| Formula | Space group | System | Method | Remark | Result | lab value |
|---|---|---|---|---|---|---|
| LiNaPo₂Se₂S₂ | F222 | - | DFT (PBEsol) | - | volume 24.1 Å³ per atom | - |
| AgNaCl₆ | P1̄ | sulfur-on-chlorine substitution (3-fold site), 1-in-24 replacement | r2SCAN+rVV10 | doubtful: it includes the strain energy of another functional's geometry | substitution energy 2.19 eV | - |
| CaAlSiN3 | P21 | (100) surface, 9.8 Å film | DFT (LDA) | - | computed band gap 2.56 eV | bulk CaAlSiN3 (Cmc21): optical gap 5.3 eV (powder, absorption edge, approximate, diffuse reflection) |
| TaGa2Al | - | (100) film, about 11 Å thick ({110} on the underlying tetragonal axes), with Cd for the outermost Al | hybrid DFT (HSE06) | - | work function 3.95 eV | - |
| GaNiV | P6₃/mmc | (112̄0) slab, thickness t = 8.2 Å | DFT (PBEsol) | - | computed band gap 0.00 eV | - |
| Ga₂IrSr₂ | C2/m | neutral gallium self-interstitial, relative to the pure elements, supercell of 30 atoms | r2SCAN+SOC | doubtful: it includes the strain energy of another functional's geometry | defect formation energy 0.70 eV | - |
| Ga₂Ca₂O₅ | Ima2 | manganese-on-calcium substitution, 1-in-8 replacement | DFT (PBEsol) | - | substitution energy 4.37 eV | - |
| IrZr | Cmcm | (0 0 1) slab, thickness t = 6.5 Å | DFT (r2SCAN) | - | mean distance to the nearest neighbour 2.701 Å; distance between the film's outermost nuclei 4.491 Å; shortest distance between two atoms 2.681 Å | - |
| Ni₄V₃Si₄ | Immm | gallium-on-silicon substitution (8-fold site), 1-in-12 replacement | BLYP | doubtful: it includes the strain energy of another functional's geometry | substitution energy 0.72 eV | - |
| Pb2SeTe | I41/amd | (100) surface, 15.7 Å film | DFT (r2SCAN) | - | electron affinity 3.73 eV | - |
| 2H-NiBaO₃ | - | - | DFT (PBEsol) | - | shear modulus (Hill average) 20.71 GPa; Young's modulus (Hill average) 58.01 GPa; elastic constant C11 169.1 GPa; elastic constant C12 66.03 GPa; elastic constant C13 38.79 GPa; elastic constant C33 254.3 GPa | - |
| AuGaS2 | Cc | - | DFT (r2SCAN) | - | hole mass (harmonic mean over directions) 0.432 m_e | - |
| Lu2Si2O7 | C2/m | Ag substituting for Lu, 1 in 6 | vdW-DF-cx | - | net spin moment of the cell 2 μB; largest spin moment on one atom 0.721 μB | - |
| Sn₃AgRh₄La₂ | C222 | arsenic-on-tin substitution (8-fold site), 1-in-9 replacement | PET-OMat-S (machine-learned potential) | - | substitution energy -0.34 eV | - |
| CsCl-type InYb | - | neutral interstitial helium atom, periodic cell with 32 atoms | DFT (PBEsol) | doubtful: the average over energy may be far from the value at the Fermi level itself, and can even change the other way | density of states within about 0.4 eV of the Fermi level 4.737 states/eV per atom | - |
| Rb2In2As2O | C2/m | - | MACE-MPA-0+D3(BJ) (machine-learned potential) | - | energy of formation -0.78 eV per atom | - |
| CuK₄RbSb₂ | R3̄m | - | DFT (LDA) | - | mean electron mass 0.16 electron masses | - |
| V₂MnS₆ | C2/m | free-standing 2D crystal, layer number N = 1 | PBEsol+DMFT | - | largest lasting moment of a d shell in the paramagnet 1.794 μB; largest instantaneous moment of a d shell 2.491 μB; mass enhancement of the quasiparticles 2.591 | - |
| Tl₂TeCl₂Br₄ | C2/m | (1 1 0) slab, thickness t = 11.9 Å | DFT (r2SCAN) | - | computed smallest direct gap 2.652 eV | - |
| orthorhombic CdCu₂GeS₄ | - | gallium-on-cadmium substitution, 1-in-4 replacement | hybrid DFT (HSE06) | - | computed widest gap near the Fermi level 1.217 eV; computed gap between filled and empty levels 0.000 eV | undoped CdCu2GeS4 (orthorhombic, Pmn21): band gap 2.05 eV |
| YNiSiN | P4/nmm | (100) surface, 7.2 Å film | MACE-MPA-0 (machine-learned potential) | - | surface energy 1.55 J/m² | - |
| Cd₂FeMn₇Ta₂ | Pm | - | DFT (r2SCAN) | doubtful: it includes the strain energy of another functional's geometry | energy of mixing from TaFe4Cd and TaMn4Cd in the F-43m structure -1.646 meV/atom | - |
| ReSeTe | F-43m | - | HSE03+SOC | - | computed band gap 0.36 eV | - |
| Mo₆Ta | I4/mmm | (1 0 0) slab, thickness t = 7.9 Å | hybrid DFT (HSE06) | doubtful: it includes the strain energy of another functional's geometry | surface energy 3.83 J/m² | - |
| PtNiO2 | - | (11-20) film, about 7 Å thick (on the ordered crystal's own axes), with Hg for the outermost Ni | DFT (r2SCAN) | - | work function 4.33 eV | - |
| YSi₃ | I4/mmm | indium-on-yttrium substitution (17-fold site), 1-in-8 replacement | AM05 | - | density of states within about 0.4 eV of the Fermi level 0.360 states/eV per atom | - |
| HfZr2Fe6Al3 | Immm | - | DFT (PBEsol) | - | energy of formation -0.37 eV per atom | - |
| TaNb3Pt4Si4 | Pm | - | PET-OMat-S (machine-learned potential) | - | transverse speed of sound in a polycrystal 2.689 km/s; elastic Debye temperature 360.6 K | - |
| AlZn₅Ag₄ | P4/mmm | (1 0 1) slab, thickness t = 11.0 Å | BEEF-vdW | doubtful: it includes the strain energy of another functional's geometry | surface energy 0.69 J/m² | - |
| Chevrel-phase Mo₆YS₈ | R3̄ | neutral vacancy on the sulfur sublattice (next to 3 Mo and 1 Y), relative to the pure elements, supercell of 30 atoms | PET-OMAD-S (machine-learned potential) | - | defect formation energy 3.27 eV | - |
| TiTlSn | P21/m | - | DFT (r2SCAN) | - | density 8.423 g/cm³; mean distance to the nearest neighbour 2.914 Å; mean distance from Tl to its 12 nearest neighbours 3.559 Å | - |
| MgAg2SiSSe3 | Cm | (010) surface, 12.2 Å film | DFT (r2SCAN) | - | electron affinity 4.07 eV | - |